First-principles data

Compound & Symmetry & Theory & Result \\
\hline
trigonal Br6 Se2 Zr3 & P-3m1 & r²SCAN+rVV10 & net magnetization 0.0 μB per atom \\
rhombohedral intermetallic LuMgNi4Sn2 & R-3m & DFT (r2SCAN) & calculated band gap 0.0 eV \\
Ba3Ca2Ti2O9 & R-3m & hybrid DFT (HSE06) & calculated minimum direct band gap 4.13 eV \\
hexagonal barium magnesium orthosilicate & P6_3 & DFT (r2SCAN) & r2SCAN high-frequency relative permittivity 2.80 \\